Simulation summary

Al3In3P2Sb4 in P3m1 (at 3 GPa) was studied in HISS, where its calculated E_gap equals 0.58 eV. ZnZr3Hf2 in P4/mmm was studied in HSE12s+SOC, where its calculated E_gap equals 0.00 eV.